Simulation summary

1. K2SrPb2Se4 [C2/m]: SevenNet-l3i5 (machine-learned potential) bulk modulus B0 17 GPa
2. Rh6Cu3Sn2Si [Immm]: GGA-PBEsol cell volume per atom 13.7 Å^3/atom
3. half-Heusler HfIrBi: GGA-PBEsol (remark: without LO-TO splitting) ω_max(Γ) 158 cm-1
4. tetragonal InZn₂ [I4/mmm, tetragonal]: optB86b-vdW (remark: doubtful) average Fermi velocity 14.66 10⁵ m/s
5. trigonal Ti₂CB [P3̄m1, trigonal]: GGA-PBEsol electrical resistivity at 300 K 13.0 uOhm cm
6. tetragonal ordered Al₀.₅Ga₀.₅N [P4/mmm, tetragonal], 1/1 SL: r²SCAN cell volume per atom 8.8 Å^3/atom
7. Ba3BSbO3 [P63/mmc]: GGA-PBEsol cell volume per atom 24.0 Å^3/atom
8. Sc2B3C [Imm2]: HSE ΔHf -0.82 eV atom⁻¹
9. SrCdO2 [P3121]: MACE-MPA-0 (machine-learned potential) cell volume per atom 18.7 Å^3/atom
10. MgHgSn2As4 [I-4]: MACE-MPA-0 (machine-learned potential) G_VRH 13.01 GPa, VRH Young's modulus 35.71 GPa, elastic stiffness constant C11 59.60 GPa, elastic stiffness constant C12 42.46 GPa, elastic stiffness constant C13 40.35 GPa, elastic stiffness constant C33 54.18 GPa
11. rhombohedral Sr₂TlIO₆ [R3, rhombohedral]: r²SCAN cell volume per atom 17.1 Å^3/atom
12. rhombohedral Ba₂GeI₆ [R3̄m, rhombohedral]: optB88-vdW me* 0.45 m_0